Within transition-state theory on HSE06-D3(BJ)//r2SCAN+rVV10, the reaction SiH3(g) + Cl* → SiH3Cl(g) (abstraction by a radical) at a surface Si atom that is rebonded to a step on chlorine-passivated silicon (001) 2×1 surface having SB steps with rebonded edge atoms (4.73 nm² surface cell) (remark: r2SCAN+rVV10 missed its lab check on barriers; a barrierless path may exist; its electronic state is in doubt) is found to have a log10 of the rate in s⁻¹ per unoccupied site for gas-phase reactant at 1 Torr crossing the barrier at 1000 °C of 4.6. The etch step (*O)SiF3 + CF4(g) → *OCF3 + SiF4(g) (CF4 breaking the last Si-O back bond; once the site has reacted with 2 HF) on α-cristobalite SiO2(101) surface with a coverage of 4.9 F/nm² (1.63 nm² surface cell) was studied in transition-state theory on r2SCAN+rVV10 (remark: this method missed its lab check on barriers), where its log10 of the forward rate per vacant site (s⁻¹) from the gas at a reactant partial pressure of 1 Torr and 25 °C equals -54.1, its log10 of the forward rate per vacant site (s⁻¹) from the gas at a reactant partial pressure of 1 Torr and 250 °C equals -30.4, its log10 of the forward rate per vacant site (s⁻¹) from the gas at a reactant partial pressure of 1 Torr and 600 °C equals -17.6, its log10(k/s⁻¹) for barrier crossing from the adsorbed state at 25 °C equals -46.9 and its log10(k/s⁻¹) for barrier crossing from the adsorbed state at 250 °C equals -22.0. The etch step (*Ge)2(*GeCl)GeCl + MeOH(g) → (*Ge)2(*GeCl)Ge(OCH3) + HCl(g) (MeOH replacing Cl) on Cl-terminated Ge(100)-(2×1) (one Cl per dimer atom) (1.28 nm² surface cell) was studied in transition-state theory on r2SCAN+rVV10 (remark: this method missed its lab check on barriers; the products lie above the transition state; the saddle may be that of another motion), where its log10 of the forward rate per vacant site (s⁻¹) from the gas at a reactant partial pressure of 1 Torr and 25 °C equals -3.5, its log10 of the forward rate per vacant site (s⁻¹) from the gas at a reactant partial pressure of 1 Torr and 250 °C equals -1.5, its log10 of the forward rate per vacant site (s⁻¹) from the gas at a reactant partial pressure of 1 Torr and 600 °C equals -0.3, its log10(k/s⁻¹) for barrier crossing from the adsorbed state at 25 °C equals 2.0, its log10(k/s⁻¹) for barrier crossing from the adsorbed state at 250 °C equals 6.3 and its log10(k/s⁻¹) for barrier crossing from the adsorbed state at 600 °C equals 8.7. The etch step (*Ge)(*GeH)(*Si)SiF + HF(g) → (*Ge)(*GeH)SiF2 + *SiH (HF breaking the Si-Si back bond) on H-terminated Si0.5Ge0.5(100)-(2×1) with one H per dimer atom (1.22 nm² surface cell, reaction at Si breaking its 2.36 Å bond, initial-state bond distances 1.61 Å (F), 2.36 Å (Si), 2.40 Å (Ge) and 2.46 Å (Ge)) was studied in transition-state theory on RPBE//r2SCAN+rVV10 (remark: r2SCAN+rVV10 missed its lab check on barriers; one random arrangement of the alloy), where its log10 of the forward rate per vacant site (s⁻¹) from the gas at a reactant partial pressure of 1 Torr and 25 °C equals -21.3, its log10 of the forward rate per vacant site (s⁻¹) from the gas at a reactant partial pressure of 1 Torr and 250 °C equals -10.8 and its log10 of the forward rate per vacant site (s⁻¹) from the gas at a reactant partial pressure of 1 Torr and 600 °C equals -5.2. Within transition-state theory on HSE06-D3(BJ)//r2SCAN+rVV10, the etch step (*C)3SiF + HF(g) → (*C)2SiF2 + *CH (HF breaking the Si-C back bond) on (0001) face of 4H-SiC with one fluorine atom bonded to every surface silicon atom (0.98 nm² surface cell) (remark: r2SCAN+rVV10 missed its lab check on barriers; on the hexagonally stacked one of this polytype's two terraces) is found to have a log10 of the forward rate per vacant site (s⁻¹) from the gas at a reactant partial pressure of 1 Torr and 25 °C of -42.2, a log10 of the forward rate per vacant site (s⁻¹) from the gas at a reactant partial pressure of 1 Torr and 250 °C of -23.1 and a log10 of the forward rate per vacant site (s⁻¹) from the gas at a reactant partial pressure of 1 Torr and 600 °C of -12.9. Within transition-state theory on ωB97M-V//r2SCAN+rVV10, the etch step (*N)2(*NH)SiF + H2(g) → (*N)2SiHF···*NH2 (H2 adding across the Si-N back bond (to *NH)) on β-Si3N4(0001) with surface densities of 6.0 NH2/nm² and 6.0 NH/nm² (1.50 nm² surface cell) (remark: r2SCAN+rVV10 missed its lab check on barriers) is found to have a base-10 logarithm of the forward rate per unoccupied site in s⁻¹, from the gas at 1 Torr, 25 °C of -43.3, a base-10 logarithm of the forward rate per unoccupied site in s⁻¹, from the gas at 1 Torr, 250 °C of -23.1 and a base-10 logarithm of the forward rate per unoccupied site in s⁻¹, from the gas at 1 Torr, 600 °C of -12.4. Within transition-state theory on RPBE//r2SCAN+rVV10, the reaction PH3(g) → PH2* + H* (dissociative adsorption) at the two atoms of one dimer (bare Ge and bare Ge) on clean 2×1 surface of pseudomorphic Si0.75Ge0.25(001) with the Si in-plane lattice parameter (in-plane strain −1.0%) (2.36 nm² surface cell) (remark: r2SCAN+rVV10 missed its lab check on barriers; one random arrangement of the alloy) is found to have a log10 of the rate in s⁻¹ per unoccupied site for gas-phase reactant at 1 Torr crossing the barrier at 400 °C of -1.4, a log10 of the rate in s⁻¹ per unoccupied site for gas-phase reactant at 1 Torr crossing the barrier at 600 °C of -0.5, a log10 of the rate in s⁻¹ per unoccupied site for gas-phase reactant at 1 Torr crossing the barrier at 800 °C of 0.1 and a log10 of the rate in s⁻¹ per unoccupied site for gas-phase reactant at 1 Torr crossing the barrier at 1000 °C of 0.6.